DFT results

compound	space group	case	method	remark	result
Ir2B3	C2/m	(100) surface, 10.5 Å film	PBE	-	electronic density of states near the Fermi level (within about 0.2 eV) 0.268 states/eV per atom
TaHfC₂	#166	(11-20) facet, 4.8 Å thick film	r2SCAN	-	electronic density of states near the Fermi level (within about 0.2 eV) 0.388 states/eV per atom
TaMoO4	P21/c	(001) surface, 5.0 Å film	PBE	-	electronic density of states near the Fermi level (within about 0.2 eV) 0.532 states/eV per atom
Ti₂SiGe	#187	(010) facet, 5.2 Å thick film	PBEsol	-	electronic density of states near the Fermi level (within about 0.2 eV) 0.915 states/eV per atom
NiPt₃Si₄	#11	(010) facet, 7.1 Å thick film	r²SCAN+rVV10	-	electronic density of states near the Fermi level (within about 0.2 eV) 0.335 states/eV per atom
6R-tantalum disulphide	-	atomically thin sheet, 1L	PBE+D3(BJ)	-	electronic density of states near the Fermi level (within about 0.2 eV) 0.489 states/eV per atom
Ni₄Mn	#139	(110) facet, 6.9 Å thick film	vdW-DF	doubtful	electronic density of states near the Fermi level (within about 0.2 eV) 1.970 states/eV per atom
Hf4Al2CN	P-3m1	(11-20) surface, 4.8 Å film	PBEsol	-	electronic density of states near the Fermi level (within about 0.2 eV) 0.653 states/eV per atom
AuLi₂Mg₃	#164	(10-10) facet, 16.1 Å thick film	PBE	-	electronic density of states near the Fermi level (within about 0.2 eV) 0.382 states/eV per atom
FeCo	#65	(010) facet, 11.9 Å thick film	PBEsol	-	electronic density of states near the Fermi level (within about 0.2 eV) 0.970 states/eV per atom; spin polarization around the Fermi energy -64.93 %; maximum spin magnetic moment on a single atom 2.779 μB
3C-metallic silver	-	(111) facet, 21.1 Å thick film	PBEsol	-	electronic density of states near the Fermi level (within about 0.2 eV) 0.285 states/eV per atom
marcasite-type copper diselenide	-	-	rVV10	-	electronic density of states near the Fermi level (within about 0.2 eV) 0.475 states/eV per atom
C14 Mn₂Sc	-	(10-10) facet, 12.6 Å thick film	r2SCAN	doubtful	electronic density of states near the Fermi level (within about 0.2 eV) 0.910 states/eV per atom
NiLaMg₂	#63	(001) facet, 16.5 Å thick film	PBEsol	-	electronic density of states near the Fermi level (within about 0.2 eV) 0.558 states/eV per atom
Mg2Cu	Fddd	(010) surface, 8.9 Å film	r2SCAN	doubtful	electronic density of states near the Fermi level (within about 0.2 eV) 0.381 states/eV per atom
Sn₄Cu₃Au	#164	(10-10) facet, 7.2 Å thick film	PBE+D3(BJ)	-	electronic density of states near the Fermi level (within about 0.2 eV) 0.527 states/eV per atom
LaPd2As2	I4/mmm	(100) surface, 8.5 Å film	PBE	doubtful	electronic density of states near the Fermi level (within about 0.2 eV) 0.495 states/eV per atom
Al₄Co₃	#8	(010) facet, 6.8 Å thick film	LDA	-	electronic density of states near the Fermi level (within about 0.2 eV) 1.075 states/eV per atom
Ni2GeSi	Pmn21	(100) surface, 10.2 Å film	WC	-	electronic density of states near the Fermi level (within about 0.2 eV) 0.390 states/eV per atom
HfCo₂Si₂	#139	-	PBEsol	-	electronic density of states near the Fermi level (within about 0.2 eV) 0.489 states/eV per atom
TiHfGe₂	#38	(010) facet, 3.8 Å thick film	LDA	-	electronic density of states near the Fermi level (within about 0.2 eV) 1.243 states/eV per atom
elemental potassium	#229	(110) facet, 11.2 Å thick film	PBEsol	-	electronic density of states near the Fermi level (within about 0.2 eV) 0.888 states/eV per atom
MnP-type platinum monosilicide	-	(001) facet, 11.8 Å thick film	rev-vdW-DF2	-	electronic density of states near the Fermi level (within about 0.2 eV) 0.278 states/eV per atom
Ti₂HfN₃	#164	(10-10) facet, 10.7 Å thick film	PBE	-	electronic density of states near the Fermi level (within about 0.2 eV) 0.466 states/eV per atom
rutile VO2	P42/mnm	-	revPBE	-	electronic density of states near the Fermi level (within about 0.2 eV) 0.470 states/eV per atom; spin polarization around the Fermi energy 96.22 %; maximum spin magnetic moment on a single atom 1.029 μB
iridium(IV) oxide	#136	(001) facet, 7.9 Å thick film	PBE	-	electronic density of states near the Fermi level (within about 0.2 eV) 0.869 states/eV per atom
titanium	#191	-	WC	-	electronic density of states near the Fermi level (within about 0.2 eV) 0.986 states/eV per atom
HgCo₂Ti	#225	-	PBE	doubtful	electronic density of states near the Fermi level (within about 0.2 eV) 0.405 states/eV per atom
face-centered cubic platinum	-	-	PBE	-	electronic density of states near the Fermi level (within about 0.2 eV) 1.761 states/eV per atom; ⟨vF⟩ 4.371 10⁵ m/s
WRuN	P4/nmm	(100) surface, 5.7 Å film	r2SCAN	doubtful: the cells may differ in a second way, such as a distortion that only some of them made, so their differences needn't come from the stated change	electronic density of states near the Fermi level (within about 0.2 eV) 0.808 states/eV per atom
rock-salt zirconium(IV) carbide	#225	(110) facet, 9.9 Å thick film	PW91	-	electronic density of states near the Fermi level (within about 0.2 eV) 0.326 states/eV per atom
Ta₃B₄	#71	(010) facet, 4.9 Å thick film	PBE	-	electronic density of states near the Fermi level (within about 0.2 eV) 0.688 states/eV per atom